## monoclinic Cu2In3La3 (space group C2/m, #12)
r²SCAN results
states at the Fermi level per eV per atom of its element (La 5d): 1.22
states at the Fermi level per eV per atom of its element (La 4f): 0.11
states at the Fermi level per eV per atom of its element (Cu 3d): 0.15
states at the Fermi level per eV per atom of its element (In 5s): 0.045
states at the Fermi level per eV per atom of its element (In 5p): 0.59

## monoclinic Al2CuLa2 (space group C2/m, #12)
r²SCAN results
states at the Fermi level per eV per atom of its element (La 5d): 0.94
states at the Fermi level per eV per atom of its element (La 4f): 0.11
states at the Fermi level per eV per atom of its element (Cu 3d): 0.12
states at the Fermi level per eV per atom of its element (Al 3p): 0.53

## monoclinic Au2Cl6Ru (space group C2/c, #15)
r2SCAN+rVV10 results
states at the Fermi level per eV per atom of its element (Au 5d): 0.29
states at the Fermi level per eV per atom of its element (Ru 4d): 1.00
states at the Fermi level per eV per atom of its element (Cl 3p): 0.16

## Cu6MgO8 (space group Fm-3m)
r²SCAN results
states at the Fermi level per eV per atom of its element (Cu 3d): 0.17
states at the Fermi level per eV per atom of its element (O 2p): 0.16

## Zr4C3 (space group C2/m)
r²SCAN results
states at the Fermi level per eV per atom of its element (Zr 4d): 0.42
states at the Fermi level per eV per atom of its element (C 2p): 0.12

## orthorhombic HfPt6Sc5 (space group Immm, #71)
r²SCAN results
states at the Fermi level per eV per atom of its element (Sc 3d): 0.65
states at the Fermi level per eV per atom of its element (Hf 5d): 0.68
states at the Fermi level per eV per atom of its element (Pt 5d): 0.28

## monoclinic Fe12La2P7 (space group Pm, #6)
r²SCAN results
states at the Fermi level per eV per atom of its element (La 5d): 0.29
states at the Fermi level per eV per atom of its element (La 4f): 0.067
states at the Fermi level per eV per atom of its element (Fe 3d): 0.64
states at the Fermi level per eV per atom of its element (P 3p): 0.12

## monoclinic In3IrSr (space group P21/m, #11)
r²SCAN results
states at the Fermi level per eV per atom of its element (Sr 4d): 0.41
states at the Fermi level per eV per atom of its element (Ir 5d): 0.46
states at the Fermi level per eV per atom of its element (In 5s): 0.053
states at the Fermi level per eV per atom of its element (In 5p): 0.34

## orthorhombic MoPtTi3 (space group Cmcm, #63)
r²SCAN results
states at the Fermi level per eV per atom of its element (Ti 3d): 0.66
states at the Fermi level per eV per atom of its element (Mo 4d): 0.33
states at the Fermi level per eV per atom of its element (Pt 5d): 0.10

## hexagonal Ca5FePb3 (space group P63/mcm, #193)
r²SCAN results
states at the Fermi level per eV per atom of its element (Ca 3d): 0.29
states at the Fermi level per eV per atom of its element (Fe 3d): 0.63
states at the Fermi level per eV per atom of its element (Pb 6s): 0.007
states at the Fermi level per eV per atom of its element (Pb 6p): 0.56

## tetragonal Mn4PdTi5 (space group P4/mmm, #123)
r²SCAN results
states at the Fermi level per eV per atom of its element (Ti 3d): 0.37
states at the Fermi level per eV per atom of its element (Mn 3d): 0.47
states at the Fermi level per eV per atom of its element (Pd 4d): 0.11

## monoclinic AcAs4LaTh2 (space group P2/m, #10)
r2SCAN+rVV10 results
states at the Fermi level per eV per atom of its element (As 4s): 0.002
states at the Fermi level per eV per atom of its element (As 4p): 0.077

## monoclinic FeNiSb6 (space group C2/m, #12)
r²SCAN results
states at the Fermi level per eV per atom of its element (Fe 3d): 0.007
states at the Fermi level per eV per atom of its element (Ni 3d): 0.005
states at the Fermi level per eV per atom of its element (Sb 5s): 0.00
states at the Fermi level per eV per atom of its element (Sb 5p): 0.002

## Mg5In8Sn (space group I-4)
r²SCAN results
states at the Fermi level per eV per atom of its element (In 5s): 0.12
states at the Fermi level per eV per atom of its element (In 5p): 0.35
states at the Fermi level per eV per atom of its element (Sn 5s): 0.096
states at the Fermi level per eV per atom of its element (Sn 5p): 0.39

## tetragonal MoNiPtRh (space group I-4m2, #119)
r²SCAN results
states at the Fermi level per eV per atom of its element (Mo 4d): 0.97
states at the Fermi level per eV per atom of its element (Ni 3d): 0.78
states at the Fermi level per eV per atom of its element (Rh 4d): 0.55
states at the Fermi level per eV per atom of its element (Pt 5d): 0.35

## monoclinic CoGa3Y2 (space group Cm, #8)
r²SCAN results
states at the Fermi level per eV per atom of its element (Y 4d): 0.56
states at the Fermi level per eV per atom of its element (Co 3d): 0.67
states at the Fermi level per eV per atom of its element (Ga 4s): 0.020
states at the Fermi level per eV per atom of its element (Ga 4p): 0.22

## monoclinic La6N5S (space group C2/m, #12)
r²SCAN results
states at the Fermi level per eV per atom of its element (La 5d): 0.28
states at the Fermi level per eV per atom of its element (La 4f): 0.031
states at the Fermi level per eV per atom of its element (N 2p): 0.038
states at the Fermi level per eV per atom of its element (S 3p): 0.030

## monoclinic AgS2Se6Ta4 (space group C2/m, #12)
r2SCAN+rVV10 results
states at the Fermi level per eV per atom of its element (Ag 4d): 0.053
states at the Fermi level per eV per atom of its element (Ta 5d): 0.80
states at the Fermi level per eV per atom of its element (Se 4p): 0.11
states at the Fermi level per eV per atom of its element (S 3p): 0.15

## rhombohedral CuLa3Pt8 (space group R3m, #160)
r²SCAN results
states at the Fermi level per eV per atom of its element (La 5d): 0.45
states at the Fermi level per eV per atom of its element (La 4f): 0.060
states at the Fermi level per eV per atom of its element (Pt 5d): 0.41
states at the Fermi level per eV per atom of its element (Cu 3d): 0.078

## orthorhombic CoInTi (space group Cmcm, #63)
r²SCAN results
states at the Fermi level per eV per atom of its element (Ti 3d): 0.40
states at the Fermi level per eV per atom of its element (Co 3d): 0.26
states at the Fermi level per eV per atom of its element (In 5s): 0.058
states at the Fermi level per eV per atom of its element (In 5p): 0.26

## monoclinic HfTe3Ti (space group P21/m, #11)
r2SCAN+rVV10 results
states at the Fermi level per eV per atom of its element (Hf 5d): 0.83
states at the Fermi level per eV per atom of its element (Ti 3d): 0.85
states at the Fermi level per eV per atom of its element (Te 5s): 0.006
states at the Fermi level per eV per atom of its element (Te 5p): 0.098

## orthorhombic AuGeSi (space group Pmm2, #25)
r²SCAN results
states at the Fermi level per eV per atom of its element (Au 5d): 0.051
states at the Fermi level per eV per atom of its element (Ge 4s): 0.023
states at the Fermi level per eV per atom of its element (Ge 4p): 0.18
states at the Fermi level per eV per atom of its element (Si 3p): 0.17

## orthorhombic N4OTi5 (space group Immm, #71)
r²SCAN results
states at the Fermi level per eV per atom of its element (Ti 3d): 0.87
states at the Fermi level per eV per atom of its element (O 2p): 0.12
states at the Fermi level per eV per atom of its element (N 2p): 0.11

## tetragonal AsCa2Pd4Sb3 (space group P-4m2, #115)
r²SCAN results
states at the Fermi level per eV per atom of its element (Ca 3d): 0.27
states at the Fermi level per eV per atom of its element (Pd 4d): 0.27
states at the Fermi level per eV per atom of its element (Sb 5s): 0.048
states at the Fermi level per eV per atom of its element (Sb 5p): 0.46
states at the Fermi level per eV per atom of its element (As 4s): 0.038
states at the Fermi level per eV per atom of its element (As 4p): 0.42

## orthorhombic CoZn2Zr (space group Pmmn, #59)
r²SCAN results
states at the Fermi level per eV per atom of its element (Zr 4d): 0.93
states at the Fermi level per eV per atom of its element (Co 3d): 0.67
states at the Fermi level per eV per atom of its element (Zn 3d): 0.014

## tetragonal Pt5Rh4Ti4 (space group I4/m, #87)
r²SCAN results
states at the Fermi level per eV per atom of its element (Ti 3d): 0.54
states at the Fermi level per eV per atom of its element (Rh 4d): 0.53
states at the Fermi level per eV per atom of its element (Pt 5d): 0.26

## monoclinic Ag3GeS2Se2 (space group C2, #5)
r²SCAN results
states at the Fermi level per eV per atom of its element (Ag 4d): 0.62
states at the Fermi level per eV per atom of its element (Ge 4s): 0.009
states at the Fermi level per eV per atom of its element (Ge 4p): 0.045
states at the Fermi level per eV per atom of its element (Se 4p): 1.53
states at the Fermi level per eV per atom of its element (S 3p): 1.05

## triclinic CuNi4Zn7 (space group P-1, #2)
r²SCAN results
states at the Fermi level per eV per atom of its element (Ni 3d): 0.62
states at the Fermi level per eV per atom of its element (Cu 3d): 0.053
states at the Fermi level per eV per atom of its element (Zn 3d): 0.010

## Mg3Rh3Ga (space group Cmmm)
r²SCAN results
states at the Fermi level per eV per atom of its element (Rh 4d): 0.31
states at the Fermi level per eV per atom of its element (Ga 4s): 0.045
states at the Fermi level per eV per atom of its element (Ga 4p): 0.30

## Sc6Sn2P (space group P-62m)
r²SCAN results
states at the Fermi level per eV per atom of its element (Sc 3d): 1.05
states at the Fermi level per eV per atom of its element (Sn 5s): 0.005
states at the Fermi level per eV per atom of its element (Sn 5p): 0.18
states at the Fermi level per eV per atom of its element (P 3p): 0.050

## tetragonal BNi2Rh4Sn2 (space group I4/mmm, #139)
r²SCAN results
states at the Fermi level per eV per atom of its element (Ni 3d): 1.02
states at the Fermi level per eV per atom of its element (Rh 4d): 0.65
states at the Fermi level per eV per atom of its element (Sn 5s): 0.012
states at the Fermi level per eV per atom of its element (Sn 5p): 0.049
states at the Fermi level per eV per atom of its element (B 2p): 0.016

## tetragonal Au12MnPd3 (space group P4/mmm, #123)
r²SCAN results
states at the Fermi level per eV per atom of its element (Mn 3d): 0.26
states at the Fermi level per eV per atom of its element (Pd 4d): 0.24
states at the Fermi level per eV per atom of its element (Au 5d): 0.13